With DFT-r2SCAN, we obtain for PuNaRb2O4 in P2/m a ΔEf of -2.31 eV/atom. Calculations on ordered RbBr0.8Cl0.2 in I4/mmm with r2SCAN+rVV10 yield a ΔEf of -2.04 eV/atom.